DFT results

CaGaZn (space group P63/mmc), external pressure of 0.5 GPa; LDA (remark: without LO-TO splitting); highest-frequency Γ mode without LO–TO splitting: 216 1/cm
CaCd2Sb2 (space group P-3m1); r2SCAN (remark: without LO-TO splitting); highest-frequency Γ mode without LO–TO splitting: 166 1/cm
Cu2GeSTe3Zn (space group Cm), [010] axis strained by +3.6%, remaining dimensions unchanged; PET-OMAD-S (machine-learned potential) (remark: without LO-TO splitting); highest-frequency Γ mode without LO–TO splitting: 291 1/cm
ordered In0.5Al1.5BAs3 (space group P3m1); PET-OMat-S (machine-learned potential) (remark: without LO-TO splitting); highest-frequency Γ mode without LO–TO splitting: 608 1/cm